Computed values

At the HSE06 hybrid DFT level, Ti2Sn (space group P63/mmc) (at 4 gigapascals) (remark: without LO-TO splitting) shows a highest zone-center phonon of 309 cm⁻¹. According to GGA-PBEsol, Cd4SSe3 (space group I-42m) (remark: doubtful) has a static dielectric constant of 11.